Simulation summary

Li2CaSiO4 (Pmn21); HSE06; theoretical min. direct gap: 7.16 eV
TiW7 (P4/mmm); r²SCAN; volume: 15.9 A^3/atom
Ti2SnO6 (P-31m); the study of doping limits (r2SCAN, against HSE06's band edges); n-type doping limit below the CBM: -0.24 eV; p-type dopability limit above the valence band edge: 1.71 eV
BeGeAsP(22-3) surface (Cc); r2SCAN+rVV10; surface energy γ: 1.21 J m⁻²
BaNi4O8 (P-1); r2SCAN+U; ΔEf: -1.26 eV atom⁻¹
FeAu (P4/mmm); r²SCAN; G: 49 GPa; elastic modulus (E): 134 GPa
VTeSe (P3m1); r2SCAN+rVV10 (remark: the magnetic order is undecided); max. atomic moment: 1.40 μB; magnetisation μ0M: 0.21 T; Fermi-level spin polarization magnitude: 79 %; energy of the lowest non-ferromagnetic order relative to the ferromagnetic state: 0.0 meV per magnetic atom
HfGeO4 (I41/a), compare: mixture; PBEsol; GGA-PBEsol bandgap Eg: 4.21 eV
Sc2S (P4/nmm); r²SCAN; surface energy of the most stable facet and termination: 0.57 J m⁻²
LuCuO2 (R-3m); r²SCAN; bulk modulus K: 136 GPa
TiTaSbO6 (Cc); r2SCAN+U; mass density: 6.68 g/cm³; energy relative to competing phases: 9 meV atom⁻¹
Fe5Ni2 (C2/m); r²SCAN; volume: 11.6 A^3/atom
CuAu-ordered InAlAs2 (P-4m2), Mg-for-In substitution; the study of a defect (r2SCAN+rVV10, against HSE06's band edges); defect formation energy for a midgap Fermi level, minimized over the allowed atomic chemical potentials: 0.27 eV
InGa4Sb5 (R3m), Ni-for-In substitution; the study of a defect (r2SCAN+rVV10, against HSE06's band edges); defect formation energy for a midgap Fermi level, minimized over the allowed atomic chemical potentials: 1.07 eV
α-Ca3N2; r²SCAN; G: 36 GPa; elastic modulus (E): 93 GPa
Sr2SiTe2Se2 (P21/m); r2SCAN+rVV10; bulk modulus K: 34 GPa